| compound | system | functional | remark | ¹⁷O QCC (C_Q) [MHz] | asymmetry ηQ of the quadrupole coupling tensor |
|---|---|---|---|---|---|
| a-InGaZnO4 cooled at a rate of 3 × 10¹² K/s | O atom (bonded to 2 Ga and 1 Zn; 3.25 Å from the defect) at an O vacancy holding one H (charge -1; as H on metal; the missing O was bonded to 1 In, 1 Ga and 2 Zn; nearest metals Ga at 1.2 Å, Ga at 1.7 Å, Ga at 2.8 Å, Zn at 3.0 Å and In at 3.3 Å) | r²SCAN | such values missed their lab check; a learned potential made the glass; it may ionize in a larger cell; metals trap two of the electrons, and in HSE06 such forms are almost never as stable as charge +1 | 5.12 | 0.48 |